Simulation summary

formula & symmetry & case & method & vacuum work function [eV] \\
\hline
Th3Ga3CsTe3 & P-31m & (0001) surface & r2SCAN+rVV10 & 0.99 \\
Zr2Te & P4/nmm & (001) surface & r2SCAN & 4.01 \\
BeReTi2 & Pmma & (001) surface & PBEsol & 3.83 \\
PtHo & Cmcm & (111) surface & r2SCAN & 3.48 \\
Ti26La4N39 & C2/m & (001) surface & r2SCAN & 2.87 \\
KNaNi2Rh2AlSi3 & P4/nmm & (001) surface, no spin & r2SCAN+rVV10 & 2.29 \\
Os3WZrY & P63mc & (10-10) surface & r2SCAN & 3.53 \\
RhAl & Pnma & (101) surface & r2SCAN & 4.54 \\
Rh2LuB2 & I4/mmm & (001) surface & r2SCAN & 1.84 \\
Cr2Ti & I4/mmm & (101) surface & r2SCAN & 3.80 \\
In4Mg & I4/mmm & (001) surface & r2SCAN+rVV10 & 4.12 \\
AlGa2Zr & I4/mmm & (101) surface & r2SCAN & 4.32 \\